Calculations on a surface Ti atom (bonded to 8 Si, and to Cl of the adsorbate; level with the adsorbate-free surface's top heavy atom; one of 2 alike) beside intact adsorbed SiHCl3 on bare (001) surface of C54-TiSi₂ (θ = 0.64 nm⁻²) with RPBE ΔSCF on r²SCAN+rVV10 geometries (remark: its lab check passed, but had no case like this; the thin slab distorts; the surface is metastable, as it has a lower form; at best metastable, as a reacted form is lower) yield a core-level Ti 2p3/2 binding-energy shift (relative to the substrate's own line) of 0.46 eV.
Calculations on a surface Ti atom (bonded to 5 N, and to N of the adsorbate; level with the adsorbate-free surface's top heavy atom; one of 3 alike) beside intact adsorbed ZrCp(NMe2)3 on bare TiN(100) (coverage 0.86 per nm²) with r²SCAN ΔSCF on r²SCAN+rVV10 geometries (remark: its lab check passed, but had no case like this) yield a core-level Ti 2p3/2 binding-energy shift (relative to the substrate's own line) of 0.20 eV, an initial-state part of the Ti 2p3/2 shift (relative to the substrate's own line) of 0.28 eV and a final-state (screening) part of the Ti 2p3/2 shift (relative to the substrate's own line) of -0.08 eV.